Simulation summary

intermetallic Ni4Rh2Pt3 (C2/m) was studied in r2SCAN, where its magnitude of ms(Ni) with SOC equals 0.98 μB, its magnitude of ms(Rh) with SOC equals 0.73 μB, its magnitude of ms(Pt) with SOC equals 0.39 μB and its total ms (with SOC) equals 6.21 μB per formula unit. Within r2SCAN+U, Fe6O7F5 (C2) is found to have a 300 K effective density of valence-band states NV of 5.9e+19 per cm³, an E(VB) − E(VB−1) in the spin channel of the valence-band maximum of 0.15 eV and a depth of the opposite-spin valence-band top below the VBM of 0.15 eV. Within r2SCAN, intermetallic Zr2Rh2Al (Immm) is found to have a V/N of 18 Å³/atom. Within r2SCAN, the lanthanum nickel indium arsenide La2Ni4InAs3 (P-4m2) is found to have a (ρλ)_max (worst transport axis) of 24.4 ×10⁻¹⁶ Ω m².